Simulation summary

low-density amorphous InGaZnO4 (4.75 g/cm³), O atom (bonded to 1 In, 1 Ga and 1 Zn; to 1 In, 1 Ga and 2 Zn without the defect; 2.56 Å from the defect) at an O vacancy (charge +2; the missing O was bonded to 1 In, 1 Ga and 1 Zn; nearest metals Zn at 2.3 Å, In at 3.3 Å, Ga at 3.3 Å and In at 3.6 Å) / r²SCAN (remark: not checked against measurements; a learned potential made the glass; without the cell's charged background, about 0.2 eV higher per unit of positive charge; with the core hole its sign may differ) / initial-state O 1s core-level binding energy shift relative to the O average in the defect-free film -0.16 eV / O 1s binding energy shift without final-state effects, relative to the same atom in the absence of the defect 0.17 eV